A Ru substitutional on W in 2H-WS2 was studied in HSE06, where its distance from the Ru atom to its nearest neighbour, S (charge +1) equals 2.34 Å, its displacement of the Ru atom from the lattice site (charge +1) equals 0.15 Å, its distance from the Ru atom to its nearest neighbour, S (charge 0) equals 2.31 Å, its displacement of the Ru atom from the lattice site (charge 0) equals 0.28 Å, its distance from the Ru atom to its nearest neighbour, S (charge -1) equals 2.28 Å and its displacement of the Ru atom from the lattice site (charge -1) equals 0.37 Å. Within r2SCAN+rVV10, ZrO2 in the tetragonal P42/nmc structure with Gd replacing 6.25% of the cations, charge-balanced by vacancies on 1.56% of the O sites (in-plane cell vectors of the polar phase's (001) plane scaled by +2% biaxial strain, own orientation of lowest energy, one special quasi-random Zr30Gd2O63 cell) (remark: the tetragonal cell is distorted, and is tetragonal only on average) is found to have a mean Bader charge of Gd of 2.23 e, a mean Bader charge of Zr of 2.68 e and a mean Bader charge of O of -1.35 e. Within r2SCAN with semicore states, a Zn atom (bonded to 5 O at 1.97 to 2.21 Å) in amorphous InGaZnO_x (In/Ga/Zn molar ratio 1/3/2) (defect-free quenched configuration #7) (remark: such values missed their lab check; a learned potential made the glass) is found to have a quadrupole coupling C_Q of ⁶⁷Zn of 25.6 MHz. Within HSE06, one Cl atom replacing one O atom in amorphous Ga-Zn oxide (Ga:Zn atomic ratio 1:1) (oxygen position formerly bound to gallium (1.79 Å) and zinc (1.90, 1.95 Å), electron chemical potential at the CBM, atomic references ½Cl2 and ½O2) (remark: a learned potential made the glass; not checked against measurements; one site in one model) is found to have a formation energy (charge +1) of 2.35 eV. gaseous (CH3)3CNCHCHNC(CH2)(CH3)2 was studied in ωB97M-V//ωB97X-D3(BJ) (remark: not checked against measurements), where its adiabatic electron affinity (the anion is rearranged) equals 1.86 eV. the In_4 cluster on Ru(0001) with a 1/4 ML (2×2) O overlayer in hcp hollow sites (no reaction with the surface) was studied in r2SCAN+rVV10 (remark: this method missed its lab check; the slab's magnetism may be an artefact), where its energy of the heaped or upright form less the flat-lying form equals 0.62 eV. oxygen vacancy in amorphous gallium–zinc oxide (Ga:Zn atomic ratio 1:2) (156-atom supercell, sample 6, E_F at the CBM, referenced to ½O2) was studied in HSE06 (relaxed in HSE06) (remark: a learned potential made the glass; not checked against measurements), where its lowest formation energy plus long-range migration barrier (charge +2) equals 4.76 eV. cleavage of the SeH–CF3 bond in gas-phase SeH(CF3) was studied in PBE0-D3(BJ)//ωB97X-D3(BJ) (remark: not checked against measurements), where its bond dissociation energy at 0 K equals 2.64 eV. The reaction O-H* + Ru(EtCp)2 → O-Ru(EtCp)* + EtCpH (Ru(EtCp)2 = bis(ethylcyclopentadienyl)ruthenium) at a full inhibitor layer of acetic acid (bound by AcOH + OH* → C2H3O2* + H2O; 3.9 per nm²), less one molecule per cell, on non-crystalline Ta2O5 with 4.7 surface OH groups per square nanometer (1.27 nm² supercell, gas pressure 10 Pa) was studied in transition-state theory on rev-vdW-DF2//r2SCAN+rVV10 (remark: not checked against measurements; no saddle was found; one patch of a glass that a learned potential made; other bonds change too; the products lie above the transition state; the slab has a lower form; with estimated vibrations), where its log10 of the net rate per site in s⁻¹, ignoring competing reactions (150 °C) equals -12.5, its log10 of the net rate per site in s⁻¹, ignoring competing reactions (250 °C) equals -9.2 and its log10 of the net rate per site in s⁻¹, ignoring competing reactions (350 °C) equals -7.0. Al0.75Sc0.25N with 8.33% cation-site Y doping in the layered-hexagonal (h-BN-type) phase, layers held planar (no applied stress, one SQS realization with cell contents Al32Sc12Y4N48) was studied in PBEsol (remark: the same calculation in HSE06 missed its lab check), where its calculated band gap (counting any defect levels) equals 1.6 eV. Within HSE06, a Li substitutional on Ga neighboring an O substitutional on N in GaN (lowest-energy configuration for each charge state) (remark: not checked against measurements) is found to have a relaxation volume (charge -1, Fermi level at the valence band top) of 0.3 Å³, a relaxation volume (charge -1, Fermi level at the conduction band bottom) of -5.8 Å³, a slope of the formation energy with tensile biaxial strain in the (001) plane (charge -1, Fermi level at the valence band top) of 3 meV/%, a slope of the formation energy with tensile strain under uniaxial stress along [100] (charge -1, Fermi level at the valence band top, minimum over orientations) of -2 meV/% and a slope of the formation energy with tensile strain under uniaxial stress along [100] (charge -1, Fermi level at the valence band top, maximum over orientations) of 6 meV/%. the monoclinic polymorph of ZrO2 (space group P21/c) (lattice-matched to the polar phase's (111) plane under +2% biaxial strain, in its own preferred orientation by energy) was studied in r2SCAN (remark: not checked against measurements), where its shortest edge of the pseudocubic cell equals 4.986 Å, its middle edge of the pseudocubic cell equals 5.151 Å and its longest edge of the pseudocubic cell equals 5.352 Å.